| Compound | Space group | System | Method | Remark | Result |
|---|---|---|---|---|---|
| pair of neutral Mg and As atoms in vacuum | - | most stable electronic state found, E = 0 for the dissociated atoms | scalar-relativistic CCSD(T) | not checked against measurements | E_int at R = 2 Å 0.939 eV; E_int at R = 2.4 Å -0.239 eV |
| amorphous 2:1:3 indium-gallium-zinc oxide | - | O atom (bonded to 1 Ga and 3 Zn; 2.89 Å from the defect) at an O vacancy holding one H (charge +1; as H on metal; the missing O was bonded to 1 In and 2 Zn; nearest metals Zn at 2.0 Å, Zn at 2.2 Å, In at 2.5 Å, Zn at 3.0 Å and In at 3.1 Å) | LAK on r2SCAN geometries | such values missed their lab check; a learned potential made the glass | ¹⁷O quadrupolar coupling constant C_Q -3.32 MHz |
| a free-standing (001) film of 6 cation layers cut from tetragonal (P42/nmc) ZrO2 | - | indexed on a 3.6 × 3.6 × 5.2 Å cell, with 1 × (3 O replaced by 2 N) on each face per 26 Å² cell | HSE06 on r2SCAN+rVV10 geometries | this method missed its lab check; it may have no barrier to the lower form; only metastable; the k-mesh can miss a band edge | IE from the bulk valence band edge (two-face mean) 6.70 eV |
| amorphous 4:2:3 indium-gallium-zinc oxide | - | Zn atom (neighbours O at 1.91, 1.99, 2.00 and 2.03 Å; nearest metal Zn at 2.76 Å; 2.0 Å from the defect) at an O vacancy (charge +2; the missing O was bonded to 2 In, 1 Ga and 1 Zn; nearest metals Zn at 2.0 Å, In at 2.3 Å, In at 2.4 Å, Ga at 2.5 Å and Ga at 2.7 Å) | HSE06 ΔSCF on r2SCAN geometries | not checked against measurements; a learned potential made the glass; without the cell's charged background, about 0.2 eV higher per unit of positive charge | Zn 2p core-level shift (CLS) from the mean Zn binding energy in the pristine film 0.46 eV |
| gas-phase reaction CoCp(CO)(thf) → CoCp(thf) + CO | - | thf: tetrahydrofuran | r2SCAN-D4//PBE0-D3(BJ) | this method missed its lab check; the functionals disagree widely; a ground state's spin is unsure | reaction enthalpy for bond cleavage at 298 K 179.5 kJ mol⁻¹ |
| bare W(110) surface relative to amorphous SiO2 with 4.1 OH nm⁻² | - | initial uptake of (tert-butylimido)tris(dimethylamido)tantalum after the inhibitor aniline (100 Pa; a layer with a one-molecule gap in each cell wherever it stays), partial pressure of the precursor: 10 Pa | transition-state theory on optB88-vdW//r2SCAN+rVV10 (no better than guessing on published processes) | r2SCAN+rVV10 missed its lab check on sticking probabilities; first steps on ideal surfaces, not a film's selectivity; one patch of a glass that a learned potential made; the limits are for a further step that takes 1 s or no time; the slab has a lower form; this approach missed its lab check on selectivity; uptake on W(110) may be too high | lower estimate of log10 of the relative uptake rate, W(110) vs. SiO2, at T = 250 °C -3.5; lower estimate of log10 of the relative uptake rate, W(110) vs. SiO2, at T = 350 °C -6.6; upper bound for the uptake rate on W(110) relative to that on SiO2, as log10, at 250 °C 0.0; upper bound for the uptake rate on W(110) relative to that on SiO2, as log10, at 350 °C 0.0 |
| 2H-MoS2 | P63/mmc | Ag on the Mo site (Ag_Mo), μi = μi(pure element) for every species | DFT-HSE06 | a hybrid suits this metal reservoir poorly; not checked against measurements | formation energy ΔEf with the Fermi level at the center of the bandgap 7.22 eV; stable charge state q at midgap EF -1 e; defect formation energy at the valence band maximum (q = 0) 7.40 eV; defect formation energy at the valence band maximum (q = -1) 7.94 eV; defect formation energy at the valence band maximum (q = -2) 9.09 eV |
| (101)-oriented α-cristobalite SiO2 with a single-silanol surface concentration of 4.9 × 10¹⁴ cm⁻² | - | surface O atom (bonded to Si, and to Ta of the adsorbate; 0.3 Å below the adsorbate-free surface's top heavy atom) beside the adsorbed product of the step O-TaCl4* + BEt3 → O-TaEtCl3* + BEt2Cl (earlier: TaCl5 binds at O-H and loses Cl as HCl), surface concentration Γ = 0.61 nm⁻² | HSE06 ΔSCF on r2SCAN+rVV10 geometries | its lab check passed, but had no case like this; the product may have lower forms | oxygen 1s ionisation energy referred to the adsorbate-free surface's vacuum level after calibration against a single measured line 537.68 eV; O 1s CLS relative to the substrate component -0.28 eV |
| adsorbate-free InN(10-10) | - | reaction Zn (adatom) + In (top layer) → Zn (top layer) + In (adatom) (incorporation of an adatom), 1.61 nm² slab cell | r2SCAN+rVV10 | - | mean adatom–host bond distance for zinc 2.66 Å; average distance from the top-layer Zn atom to its bonded host neighbors 1.97 Å |
| Al3Sc | Pm-3m | L12 structure, in shear on (111) along [11-2], other stresses relaxed | DFT-r2SCAN | - | E_strain at shear strain γ = 1.4% 0.9 meV per atom; E_strain at shear strain γ = 3.5% 5.3 meV per atom; E_strain at shear strain γ = 7% 20.1 meV per atom; E_strain at shear strain γ = 10.5% 41.5 meV per atom; E_strain at shear strain γ = 14% 65.7 meV per atom; E_strain at shear strain γ = 17.5% 91.0 meV per atom |
| am-Al2O3 with a surface F concentration of 7.2 at./nm² | - | Cl atom (bonded to Ti; Cl-Ti 2.17 Å) of intact adsorbed TiCl4, surface concentration Γ = 0.90 nm⁻² | PBEsol ΔSCF on r2SCAN+rVV10 geometries | not checked against measurements; one small patch, and a learned potential made the glass; the surface is metastable, as it has a lower form; partly dissociated, with a bond stretched by over 18%; a bond of the surface opens | Cl 2p3/2 core-level shift with respect to Ti-bound Cl in gaseous TiCl4 -0.87 eV |
| Si–N bond cleavage by aqueous HF2⁻ in the silicon nitride cluster model SiF3-NHSiH3 | - | no further explicit waters, etchant at 1 mol/L, associative path | PBE0-D3(BJ)/SMD//B3LYP-D4 | this method missed its lab check; the change with temperature is unreliable; with so few waters the separated reactants lie too high, so the etchant seems too reactive; ωB97M-V's Si-N barriers are far below those from measured etch rates | log₁₀(k_TST/s⁻¹) per bond (80 °C, [etchant] = 1 M) 7.0 |
| amorphous 2:1:1 indium-gallium-zinc oxide | - | In atom (bonded to 5 O and 1 H; to 5 O without the defect; 2.03 Å from the defect) at interstitial H (charge -1; as H on metal; nearest metals Ga at 1.8 Å, In at 2.0 Å, Zn at 2.5 Å, In at 3.1 Å and Ga at 3.2 Å) | LAK on r2SCAN geometries | such values missed their lab check, which had only other elements; a learned potential made the glass; usually not the lowest form at this charge | C_Q (e²qQ/h) of ¹¹⁵In 104 MHz |
| ferroelectric orthorhombic HfO2 | - | Si on the Hf site complexed with Al on the Hf site (Si_Hf–Al_Hf), charge -3, C1 symmetry, local vibrational mode: the 2nd highest of 2 | HSE06 at r2SCAN's lattice | its lab check passed, but had no case like this; may lie within the host's longitudinal optical band | harmonic frequency 830 cm⁻¹ |
| borophosphosilicate glass (Si28B6P4O75, B:P:Si = 3:2:14) | - | one Ne atom, at the limiting constriction of one cell, ringed by 4 Si, 1 B, 2 P and 7 O atoms, centre 2.02 Å from the nearest atom of the unperturbed matrix, nearest contact Ne–O at 2.41 Å, in the transition state | r2SCAN+rVV10 | the glass is a bond-switching model; the top is approximate, as no saddle converged | rigid-host harmonic ω_max of the guest 250 cm⁻¹; 2nd highest harmonic eigenfrequency of the guest with the glass immobilised 210 cm⁻¹ |
| wurtzite GaN with Lu on 41.7% of the cation sites | - | stress-free, one quasi-random Ga28Lu20N48 cell, single domain | DFT-PBEsol | not checked against measurements | elastic tensor component C11 234 GPa; elastic tensor component C12 125 GPa; elastic tensor component C13 118 GPa; elastic tensor component C33 188 GPa; elastic tensor component C44 63 GPa |